Computed values

According to PET-OMAD-S (machine-learned potential), NaGeP [R3m] has a lowest q = 0 optical phonon frequency ν_opt (minus sign if imaginary) of 108.8 cm-1.

At the HSE06 level, InAu2Sb [Pm] (+0.75% uniaxial strain along [010]) (remark: doubtful: it relaxed to a cell whose proportions differ from the given one's by over 8%) shows a lowest q = 0 optical phonon frequency ν_opt (minus sign if imaginary) of 40.90 cm-1.